Computed values

4-layer stack of BN in Ab Ba Ab Ba stacking, sites lettered from the bottom, anions in capitals
functional: rev-vdW-DF2 with spin-orbit coupling
remark: not checked against measurements
share of the conduction band minimum on layer 1 from the bottom: 12 %
share of the conduction band minimum on layer 2 from the bottom: 38 %
share of the conduction band minimum on layer 3 from the bottom: 38 %
share of the conduction band minimum on layer 4 from the bottom: 12 %

a 4-layer stack of GaSe in AbbA BccB CaaC AbbA stacking, sites lettered from the bottom, anions in capitals
functional: rev-vdW-DF2 with spin-orbit coupling
remark: not checked against measurements
share of the conduction band minimum on layer 1 from the bottom: 24 %
share of the conduction band minimum on layer 2 from the bottom: 30 %
share of the conduction band minimum on layer 3 from the bottom: 27 %
share of the conduction band minimum on layer 4 from the bottom: 19 %

a 4-layer stack of MoSe2 in AbA BcB CbC BaB stacking, sites lettered from the bottom, anions in capitals
functional: HSE06 on r²SCAN+rVV10 geometries
remark: not checked against measurements
share of the conduction band minimum on layer 1 from the bottom: 18 %
share of the conduction band minimum on layer 2 from the bottom: 38 %
share of the conduction band minimum on layer 3 from the bottom: 34 %
share of the conduction band minimum on layer 4 from the bottom: 9 %

4L-WS2 in the AbA-BcB-CbC-BaB configuration, sites lettered from the bottom, anions in capitals
functional: HSE06 on r²SCAN+rVV10 geometries
remark: not checked against measurements
share of the conduction band minimum on layer 1 from the bottom: 100 %
share of the conduction band minimum on layer 2 from the bottom: 0.00 %
share of the conduction band minimum on layer 3 from the bottom: 0.00 %
share of the conduction band minimum on layer 4 from the bottom: 0.00 %

4-layer stack of H-MoTe2 in AbA BcB CaC AbA stacking, sites lettered from the bottom, anions in capitals
functional: r²SCAN+rVV10
remark: not checked against measurements
share of the conduction band minimum on layer 1 from the bottom: 32 %
share of the conduction band minimum on layer 2 from the bottom: 42 %
share of the conduction band minimum on layer 3 from the bottom: 21 %
share of the conduction band minimum on layer 4 from the bottom: 5 %

a 4-layer stack of WSe2 in AbA CaC AcA CbC stacking, sites lettered from the bottom, anions in capitals
functional: HSE06 on r²SCAN+rVV10 geometries
remark: not checked against measurements
share of the conduction band minimum on layer 1 from the bottom: 11 %
share of the conduction band minimum on layer 2 from the bottom: 39 %
share of the conduction band minimum on layer 3 from the bottom: 39 %
share of the conduction band minimum on layer 4 from the bottom: 11 %

a 4-layer stack of MoS2 in AbA BcB CbC BcB stacking, sites lettered from the bottom, anions in capitals
functional: r²SCAN+rVV10
remark: not checked against measurements
share of the conduction band minimum on layer 1 from the bottom: 100 %
share of the conduction band minimum on layer 2 from the bottom: 0.00 %
share of the conduction band minimum on layer 3 from the bottom: 0.00 %
share of the conduction band minimum on layer 4 from the bottom: 0.00 %

a 4-layer stack of MoSi2N4 in AbBcBbA BcCaCcB CaAbAaC AbBcBbA stacking, sites lettered from the bottom, anions in capitals
functional: HSE06 on r²SCAN+rVV10 geometries
remark: not checked against measurements
share of the conduction band minimum on layer 1 from the bottom: 0.00 %
share of the conduction band minimum on layer 2 from the bottom: 0.00 %
share of the conduction band minimum on layer 3 from the bottom: 0.00 %
share of the conduction band minimum on layer 4 from the bottom: 100 %

a 4-layer stack of InSe in AbbA CaaC AccA CaaC stacking, sites lettered from the bottom, anions in capitals
functional: rev-vdW-DF2 with spin-orbit coupling
remark: not checked against measurements
share of the conduction band minimum on layer 1 from the bottom: 25 %
share of the conduction band minimum on layer 2 from the bottom: 27 %
share of the conduction band minimum on layer 3 from the bottom: 26 %
share of the conduction band minimum on layer 4 from the bottom: 22 %